Simulation summary

## cubic GaSb (110) on cubic Dy₂O₃ (110)
r2SCAN+rVV10 with HSE06 band edges results
remark: 4f levels left out
valence band step from Dy₂O₃ to GaSb: 2.64 eV
conduction band step from Dy₂O₃ to GaSb: -2.23 eV